- Li5TaO5 [C2/m], nitrogen substituting for oxygen, 2d position, fractional coordinates 0, 0.5, 0.5: r2SCAN with HSE06 band edges (+/0) defect level above the top of the valence band 1.33 eV, (+/0) defect level below the bottom of the conduction band 4.04 eV, (0/-) defect level above the top of the valence band 1.80 eV, (0/-) defect level below the bottom of the conduction band 3.57 eV